Calculated properties

Compound; Symmetry; Method; Debye temperature from elastic constants [K]
SnCdMg2Se4; Pmm2; DFT (PBEsol); 290.3
VTa2; I4/mmm; r2SCAN meta-GGA; 253.5
Mo5Cr2; C2/m; HSE06 hybrid DFT; 510.5
HfAg2MgSe4; I-4; r2SCAN meta-GGA; 154.2